Co2InZr (Fm-3m) by DFT-LDA => net magnetic moment μ 0.1 μB/atom
Fe3Hf4Mn (P4/mmm), at 2 GPa by revTPSS => net magnetic moment μ 0.0 μB/atom
Co2CuTi3 (P-3m1) by WC => net magnetic moment μ 0.2 μB/atom
PbTi2ZrO6 (Fm-3m), at 8 GPa by GGA-PBEsol (remark: doubtful) => net magnetic moment μ 0.1 μB/atom
MnCo7 (Fm-3m) by GGA-PBEsol (remark: doubtful) => net magnetic moment μ 1.6 μB/atom
Pb2FeNbO6 (Fm-3m), on the lattice of Pb2AlNbO6 by MS0 => net magnetic moment μ 0.1 μB/atom
Fe7Pd3 (P3m1), on the lattice of Fe7Co3 by r²SCAN => net magnetic moment μ 2.0 μB/atom
F6OsPb (R-3) by r2SCAN-L => net magnetic moment μ 0.2 μB/atom
Fe5Hf4Nb (P4/mmm), spins alternating (110) planes by MGGAC => net magnetic moment μ 0.0 μB/atom
BaMn4P4Y (P4/mmm) by DFT-LDA => net magnetic moment μ 0.2 μB/atom
FePt2Ga (I4/mmm), +2% uniaxial strain along [001] by GGA-PBEsol => net magnetic moment μ 0.8 μB/atom
Hf3Cr2In3 (Immm), spins alternating (001) planes by HSE => net magnetic moment μ 0.0 μB/atom